Calculated properties

Within DFT-PBE, Cl substituting for Se (next to 1 Cd, 1 Mg and 4 Sn) in MgCdSn2Se4 in Cmmm (12.5% Cl) is found to have an average DOS within approximately ±0.4 eV of the Fermi level of 0.165 states/eV per atom.

Within PET-MAD-S 1.6 (machine-learned potential), CdPbSnS3 in Pm, monoclinic is found to have a cell volume per atom of 25 A^3/atom.